Computed values

With DFT (PBE), we obtain for CuO₂ (copper peroxide) (space group Fd3̄m, No. 227) (at 2 GPa) a lattice constant a of 8.196 Å, a density ρ of 4.610 g/cm3, an average nearest-neighbour interatomic distance of 1.938 Å, a shortest Cu–neighbor distance in the first coordination shell of 1.938 Å, a maximum distance from Cu to its first-shell neighbors of 1.938 Å and a relative change in volume ΔV/V_0 of -2.874 %.
Calculations on Cd4 Hf1 O8 Sn1 (space group P2/m, No. 10) with HSE06@PBE yield a computed smallest direct gap of 2.406 eV.